Computed values

At the DFT (r2SCAN) level, a threefold-coordinated Ge with two Si and one Ge neighbours and an unpaired dangling bond, near SiO₂ on relaxed Si₀.₅Ge₀.₅(001) (0.5 Å into the Si0.5Ge0.5 from interface 2, total charge +1, reaction: Ge-H → bare Ge + H in a nearby bond) (remark: one path at one site in one model; the same calculation in HSE06 missed its lab check) shows a saddle-point energy vs. neutral passivated site plus a hole at E_V of Si₀.₅Ge₀.₅ of 2.60 eV.